r2SCAN meta-GGA predicts that K2Mg5Sn3 (I4/mmm, #139) has a total DOS at the Fermi energy calculated with SOC of 0.30 per eV per atom. r2SCAN meta-GGA gives LuFe4B (P6/mmm, #191) a density of electronic states at ε_F of 0.36 per eV per atom.